DFT results

Kr in P63/mmc, +2% uniaxial strain along [1-100] / HSE06+D3 / electron effective mass 0.53 m_e [lab value: unstrained Kr (solid, Fm-3m): electron mass = 0.5 m_e (from Wannier series of methyl iodide impurity, impurity absorption spectra)]
PtSe5SF2 in No. 1, using the NiSe5SF2 cell parameters / r²SCAN+rVV10 / electron effective mass 0.72 m_e
CdAlInS2Te2 in No. 5 / r2SCAN meta-GGA / electron effective mass 0.21 m_e
Mg2ZnSnO4 in C2/m / WC / electron effective mass 0.57 m_e
Sn3Pb3STe5 in No. 8 / r2SCAN meta-GGA / electron effective mass 0.17 m_e
Mg2AsN3 in No. 36 / r2SCAN meta-GGA / electron effective mass 0.29 m_e
Cs2KYBr6 in No. 225, +3.6% biaxial strain parallel to (001) / r2SCAN meta-GGA (remark: doubtful: the result may have an error that comes from the set-up or the analysis) / electron effective mass 0.87 m_e
GaAlSe3 in No. 36, ε_[001] = -1%, uniaxial / BEEF-vdW / electron effective mass 0.21 m_e
Cd6MgZnS6Se2 in Fmm2, +3.6% biaxial strain in the (010) plane / r2SCAN meta-GGA / electron effective mass 0.15 m_e
Ag2InBiI6 in No. 146, using the K2InBiI6 cell parameters / HSE06 hybrid DFT / electron effective mass 0.49 m_e
CH2N4 in No. 1 / r²SCAN+D3(BJ) / electron effective mass 1.94 m_e
Ba2SrS3 in No. 164 / DFT (PBEsol) / electron effective mass 0.42 m_e
tin monosulfide (SnS) in No. 11 / r²SCAN+rVV10 / electron effective mass 0.21 m_e [lab value: SnS (Pnma): electron mass = 0.45 m_e (density-of-states, approximate)]
beta-Si3N4 in P63/m / GFN1-xTB (tight binding) / electron effective mass 1.26 m_e [lab value: Si3N4 (amorphous): electron mass = 0.5 m_e (film, approximate value)]
Al2PAs in No. 31, uniaxial strain ∥ [010]: +2.4%, transverse dimensions constant / HSE06 hybrid DFT / electron effective mass 0.31 m_e
Ba3Sr2PbO6 in No. 5 / DFT (PBEsol) / electron effective mass 0.66 m_e
Sn6H16O4P2 in No. 2 / HSE06+D3 / electron effective mass 0.57 m_e
LiSc2BiO6 in No. 146 / r2SCAN meta-GGA (remark: doubtful) / electron effective mass 0.79 m_e
wolframite indium tantalate in No. 13, ε_biax = +1% in the (001) plane, all other strains zero / r2SCAN meta-GGA / electron effective mass 1.03 m_e
C9H7N3OTe in No. 2 / HSE06+D3 (remark: doubtful) / electron effective mass 3.67 m_e
Sc2InSbO6 in No. 146 / WC (remark: doubtful) / electron effective mass 0.88 m_e
tantalum dioxide (TaO2) in No. 88, applied [110]–[001] shear of +4.5% / HSEsol / electron effective mass 1.10 m_e
Sn2Pb2GeSTe4 in No. 44, +0.5% biaxial strain parallel to (001) / DFT (PBEsol) (remark: doubtful) / electron effective mass 0.19 m_e
Ga2Al3As4Sb in No. 44 / r2SCAN meta-GGA (remark: doubtful) / electron effective mass 0.12 m_e
Zn6TeS5 in No. 157 / WC / electron effective mass 0.16 m_e
Rb3TcO4 in No. 121, ε_[100] = -1%, uniaxial / WC / electron effective mass 1.45 m_e
KIn3I4 in No. 65 / r²SCAN-L (remark: doubtful) / electron effective mass 0.33 m_e
wolframite-type GaTaO4 in P2/c, +3% biaxial strain in the (001) plane, other dimensions held / r2SCAN meta-GGA / electron effective mass 0.93 m_e
CdI3 in No. 5 / r2SCAN meta-GGA (remark: doubtful) / electron effective mass 1.24 m_e
C3H12AlN in R3m / rVV10 (remark: doubtful) / electron effective mass 1.76 m_e
chalcopyrite ZnSiP2 in I-42d, -2.4% biaxial strain in the (110) plane / GLLB-SC / electron effective mass 0.35 m_e [lab value: unstrained ZnSiP2 (I-42d): electron mass = 0.11 m_e (300 K, Hall effect)]
Sr5N2Se2 in No. 12, under 4 GPa pressure / DFT (PBEsol) / electron effective mass 0.25 m_e